Cmcm ZrSi2(001) on C2/m Gd3BiO3(20-1)
functional: r²SCAN+rVV10
minimum interfacial distance: 2.76 angstrom
interface dipole (ID): 0.267 eV